Calculations on a Ge substitutional on Zr (Ge_{Zr}) in ordered Hf0.5Zr0.5O2 in Cmmm, no. 65 with DD-RSH-CAM yield a r_min(Ge–O), charge state q = -2 of 2.18 angstrom and a displacement of Ge from the lattice site in charge state -2 of 0.05 angstrom.